Simulation summary

Within HSE06, Al2Ir3Ta in P4/mmm is found to have a density of states within about 0.2 eV of the Fermi energy of 0.228 states/eV per atom. Within LDA, AlCuO2 in I-42d is found to have a density of states within about 0.2 eV of the Fermi energy of 0.509 states/eV per atom.